Task: estimate the r2SCAN result for Ti5Ru [Cmmm] (+3% uniaxial strain along [100], other dimensions held).
Answer: mean distance to the nearest neighbour 2.682 Å, shortest distance from Ru to its first shell of neighbours 2.540 Å and longest distance from Ru to its first shell of neighbours 2.796 Å

Task: estimate the r2SCAN result for SnGeSi4 [I-4m2] (+2.4% shear strain between [110] and [001]).
Answer: mean distance to the nearest neighbour 2.408 Å, shortest distance from Sn to its first shell of neighbours 2.546 Å and longest distance from Sn to its first shell of neighbours 2.563 Å

Q: What does r2SCAN give for double perovskite NaLa2TaO6 (uniaxial [100] strain of +3%, laterally clamped)?
A: The mean distance to the nearest neighbour is 2.117 Å, the shortest distance from La to its first shell of neighbours is 2.400 Å and the longest distance from La to its first shell of neighbours is 2.854 Å.

Task: estimate the r2SCAN result for MgHgO2 [Pmmn] (remark: doubtful: two programs disagree under PBEsol).
Answer: mean distance to the nearest neighbour 2.105 Å, lattice constant b 4.174 Å, lattice constant c 7.406 Å and mean distance from the Hg site to its 6 nearest neighbours 2.566 Å

Q: What does r2SCAN give for hexagonal Al1 Au1 O2 [P63/mmc] (lattice fixed to that of AuRhO2)?
A: The mean distance to the nearest neighbour is 2.045 Å and the mean distance from the Al site to its 6 nearest neighbours is 2.012 Å.

Task: estimate the r2SCAN result for CdCuZn2 [P4/mmm] (on the lattice of AgCuZn2).
Answer: mean distance to the nearest neighbour 2.563 Å and mean distance from the Cd site to its 14 nearest neighbours 2.893 Å

Q: What does r2SCAN give for In2GaAlAs4 [R3m] (on the lattice of In2GaAlP4)?
A: The mean distance to the nearest neighbour is 2.417 Å and the mean distance from the As site to its 4 nearest neighbours is 2.465 Å.

Q: What does r2SCAN give for trigonal Cs1 F6 Li1 Zn1 [P312] (under +3% shear between [11-20] and [1-100])?
A: The mean distance to the nearest neighbour is 2.007 Å and the longest distance from Zn to its first shell of neighbours is 1.900 Å.

Task: estimate the r2SCAN result for InAl2P2As [I-4m2] (-4.5% biaxial strain in the (110) plane, other dimensions held).
Answer: mean distance to the nearest neighbour 2.352 Å, shortest distance from As to its first shell of neighbours 2.382 Å and longest distance from As to its first shell of neighbours 2.382 Å

Q: What does r2SCAN give for D019 WCo3 (uniaxial [0001] strain of -3%, laterally clamped)?
A: The mean distance to the nearest neighbour is 2.457 Å, the shortest distance from W to its first shell of neighbours is 2.495 Å and the longest distance from W to its first shell of neighbours is 2.527 Å.

Task: estimate the r2SCAN result for trigonal Cd2 Pb1 S2 Te1 [P3m1] (lattice fixed to that of Cd2HgS2Te).
Answer: mean distance to the nearest neighbour 2.564 Å and mean distance from the Pb site to its 4 nearest neighbours 2.811 Å

Q: What does r2SCAN give for tetragonal As2 Si1 Zn1 [I-42d] (lattice fixed to that of ZnSiP2)?
A: The mean distance to the nearest neighbour is 2.291 Å and the mean distance from the As site to its 4 nearest neighbours is 2.307 Å.

Task: estimate the r2SCAN result for α-PbO2-type SnO2 (under +3.6% shear between [010] and [100]).
Answer: mean distance to the nearest neighbour 2.030 Å, shortest distance from Sn to its first shell of neighbours 2.022 Å and longest distance from Sn to its first shell of neighbours 2.139 Å

Q: What does r2SCAN give for Ruddlesden-Popper K3Zn2F7 ((100) plane strained biaxially by +2.4%, remaining dimensions unchanged)?
A: The mean distance to the nearest neighbour is 2.228 Å, the shortest distance from Zn to its first shell of neighbours is 2.021 Å and the longest distance from Zn to its first shell of neighbours is 2.074 Å.

Q: What does r2SCAN give for 3C-SiC [F-43m] (under +1.5% shear between [110] and [001])?
A: The mean distance to the nearest neighbour is 1.877 Å, the shortest distance from C to its first shell of neighbours is 1.877 Å and the longest distance from C to its first shell of neighbours is 1.895 Å.

Q: What does r2SCAN give for tetragonal Hf5 Pt3 [P-4m2] (lattice fixed to that of Ti5Pt3)?
A: The mean distance to the nearest neighbour is 2.557 Å and the mean distance from the Hf site to its first shell of neighbours is 2.562 Å.